Task: estimate the HSE06 result for a Nb dopant on a Si site (Nb_{Si}) in alpha-quartz SiO2 (charge 0, spin 1/2, about C2 symmetry, nucleus: O with 2 Si at 1.62 Å, 3.49 Å from the atom with the most spin, mean of 2 alike).
Answer: ¹⁷O HFC principal value Aii (lowest in magnitude) -1.53 MHz, intermediate-magnitude principal value of the ¹⁷O hyperfine tensor -1.56 MHz, ¹⁷O A-tensor eigenvalue of largest magnitude -2.64 MHz and core correction A1c to the ¹⁷O Fermi-contact hyperfine coupling 0.08 MHz

Q: What does transition-state theory with Eckart tunneling on PBE0-D3(BJ)//ωB97X-D3(BJ) give for the gas-phase ligand exchange Pt(CH3)3Cp + BH3 → PtH(CH3)2Cp + BH2CH3 (remark: not checked against measurements)?
A: The log10 of the bimolecular rate constant in cm³/(molecule·s) at 100 °C (high-pressure limit) is -21.6, the log10 of the bimolecular rate constant in cm³/(molecule·s) at 200 °C (high-pressure limit) is -20.1, the log10 of the bimolecular rate constant in cm³/(molecule·s) at 300 °C (high-pressure limit) is -19.0 and the log10 of the bimolecular rate constant in cm³/(molecule·s) at 400 °C (high-pressure limit) is -18.3.

Q: What does r2SCAN+rVV10 give for AlMe2Cl adsorbed on Si0.5Ge0.5(100)-(2×1), with one Cl on each dimer atom (coverage 0.82 per nm², reacted: split into AlCH3Cl2 (with Cl from the surface, on Cl) and CH3 (on Si), 1 Al-C bond opened) (remark: not checked against measurements; one random arrangement of the alloy; counts from the monomer, though the vapour can be largely dimers; other products may be lower)?
A: The ΔE_ads, reactive, from the gas phase (exothermic < 0) is -1.50 eV.

Task: estimate the r2SCAN+rVV10 result for the ligand transfer F* + SiBr4 → Br* + SiFBr3, which hands Br to a top Hf atom (originally bonded to 5 F and 1 O) on F-covered amorphous HfO2 (6.7 F atoms/nm²) (1.19 nm² supercell) (remark: one patch of a glass that a learned potential made; the surface is metastable, as it has a lower form).
Answer: interatomic Br-Hf distance in the activated complex (bond made by the reaction) 2.73 Å, interatomic Si-F distance in the activated complex (bond made by the reaction) 1.74 Å, interatomic Si-Br distance in the activated complex (bond cleaved by the reaction) 2.57 Å, interatomic F-Hf distance in the activated complex (bond cleaved by the reaction) 2.18 Å and lower-bound estimate of the imaginary harmonic frequency at the transition state 30 cm⁻¹

Q: What does r2SCAN give for a Zn atom (bonded to 5 O at 2.02 to 2.36 Å) in a-InZnO (In:Zn = 1:3) (undefected host, quenched structure no. 2) (remark: such values missed their lab check; a learned potential made the glass)?
A: The ⁶⁷Zn NMR quadrupolar coupling parameter C_Q is 15.5 MHz and the electric field gradient asymmetry parameter is 0.74.

Task: estimate the r2SCAN+rVV10 on rescaled PBEsol geometries result for the B step (close-packed, with a triangular microfacet) on the (111) surface of NiSi2 (fluorite structure, unreconstructed, terrace ending in a whole Si-Ni-Si layer, one layer high, from the vicinal (110) surface with terraces 4.4 Å wide, third lowest-energy edge termination in PBEsol at midway chemical potentials, whose least coordinated atom is Si with 3 neighbours, with 1 more Si atom per period than the crystal and its terraces would have) (remark: such dipoles came out smaller than the few measured ones).
Answer: step-edge dipole p_step per unit cell along the step (positive if the work function drops) -0.202 D

Task: estimate the LAK on r2SCAN geometries result for a Zn atom (neighbours O at 1.89, 1.94 and 1.99 Å; H at 1.68 Å; nearest metal Ga at 3.16 Å; 1.68 Å from the defect) at an O vacancy holding one H (charge 0; as H on metal; the missing O was bonded to 2 Ga and 1 Zn; nearest metals Ga at 1.6 Å, Ga at 1.9 Å, Zn at 2.2 Å, Ga at 3.2 Å and Ga at 3.3 Å) in amorphous phase of In-Ga-Zn-O with 1:3:2 cation stoichiometry (remark: a learned potential made the glass; this form is never the stable one in HSE06).
Answer: s-projected atomic spin population (PAW sphere) 0.017 electrons, p component of the local spin magnetization in the PAW sphere 0.027 electrons and atomic d spin population ρd within the PAW radius 0.013 electrons

Q: What does B2GP-PLYP-D3(BJ)//ωB97X-D3(BJ) give for the gas-phase dissociation SbHMe → SbH + CH3 (remark: not checked against measurements)?
A: The D_0 is 2.15 eV.

Q: What does LAK on r2SCAN geometries give for C2/m β-Ga2O3 with 8.33% Ta-for-Ga substitution (3.2×10²¹ dopants per cm³) (periodically repeated neutral dopants, site with 6 O neighbors, r2SCAN lattice constants of the pristine host, no SOC) (remark: not checked against measurements; dopant states pin the Fermi level, so the carrier count is an estimate)?
A: The shift of the lowest majority-spin component of the split CBM relative to the undoped CBM is -0.049 eV, the spectral weight of the lowest majority-spin level of the split conduction band minimum is 68 %, the shift ΔE of the second-lowest CBM-derived majority-spin level upon doping is 0.406 eV and the spectral weight of the second-lowest level into which the conduction band edge splits (majority spin) is 27 %.

Task: estimate the PBEsol + non-self-consistent spin-orbit coupling on rescaled r2SCAN geometries result for a free-standing 0.41 nm thick (100) film of Au (Fm-3m) (2 atomic layers, 300 K, current along [011]) (remark: not checked against measurements).
Answer: ballistic conductance per width G/W at -0.2 eV relative to the Fermi level 5.14 G₀/nm, ballistic conductance per width G/W at -0.1 eV relative to the Fermi level 5.26 G₀/nm, ballistic conductance per width G/W at +0.1 eV relative to the Fermi level 5.48 G₀/nm and ballistic conductance per width G/W at +0.2 eV relative to the Fermi level 5.59 G₀/nm

Q: What does PBE0-D3(BJ)/SMD//B3LYP-D4 give for the aqueous cleavage of the Sb-O bond of Sb(OH)2-OSb(OH)2 (a cluster model of the native oxide of a III-V compound of Sb) by HCl (3 further explicit waters, etchant at 1 mol/L, its parts already together, associative path) (remark: this method missed its lab check; the change with temperature is unreliable)?
A: The per-bond log10 TST rate (rate in s⁻¹) for 1 M preassociated etchant at T = 80 °C is 9.4.

Q: What does r2SCAN give for an O atom (bonded to 1 Ga and 2 Zn; 3.67 Å from the defect) at interstitial H (charge +1; as a hydroxyl; nearest metals Zn at 2.2 Å, Ga at 2.4 Å, In at 2.5 Å, In at 2.8 Å and In at 2.9 Å) in amorphous phase of In-Ga-Zn-O with 5:1:3 cation stoichiometry (remark: not checked against measurements; a learned potential made the glass; without the cell's charged background, about 0.2 eV higher per unit of positive charge; with the core hole its sign may differ)?
A: The O 1s binding energy shift in the initial-state approximation, relative to the O mean in the pristine film is 0.13 eV and the O 1s BE shift (initial state only, same atom, defective minus pristine) is 0.13 eV.

Task: estimate the r2SCAN+rVV10//rev-vdW-DF2 result for Al–ligand bond scission in adsorbed Al(N(CH3)2)3Cl yielding surface-bound Al(N(CH3)2)2Cl and N(CH3)2 fragments on Al/Ir-terminated IrAl(110) (remark: the same calculation in rev-vdW-DF2 missed its lab check; DFT didn't follow the whole path).
Answer: energy barrier for the surface reaction from the adsorbed initial state 0.73 eV

Task: estimate the transition-state theory on rev-vdW-DF2//r2SCAN+rVV10 result for Hf(NO3)4 adsorbed on a full inhibitor layer of acetic acid (bound by AcOH → C2H3O2* + ½ H2; 7.6 per nm²), less one molecule per cell, on clean (0001) surface of ruthenium (surface cell area 1.57 nm²) (remark: not checked against measurements; the adsorbed precursor has a lower state, perhaps behind a barrier; the adsorbed precursor is ionized, so this holds only at about one per cell; with estimated vibrations).
Answer: activation energy for molecular desorption from the Arrhenius equation at 250 °C 0.68 eV, log10(k_des/s⁻¹) for molecular desorption at 150 °C 9.5, log10(k_des/s⁻¹) for molecular desorption at 250 °C 11.1 and log10(k_des/s⁻¹) for molecular desorption at 350 °C 12.1

Task: estimate the rev-vdW-DF2//r2SCAN+rVV10 result for the reaction HBr(g) → Br(surface) + 1/2 H2(g) on clean NiAl(110) surface after uptake of 13.0 Br atoms/nm² (0.92 nm² supercell) (remark: r2SCAN+rVV10 missed its lab check; a rebuilt layer, which a real surface needn't reach).
Answer: avg. reaction energy, zero to current coverage -1.04 eV

Task: estimate the scalar-relativistic CCSD(T) result for the isolated neutral Rh–Pd diatomic system (lowest state found, head-on (180° c.m. scattering), c.m. energies) (remark: not checked against measurements; less sure, as one determinant describes the pair poorly).
Answer: minimum approach distance at an energy of 1 eV 1.872 Å, minimum approach distance at an energy of 3 eV 1.783 Å, minimum approach distance at an energy of 10 eV 1.614 Å, minimum approach distance at an energy of 30 eV 1.404 Å and minimum approach distance at an energy of 3000 eV 0.4981 Å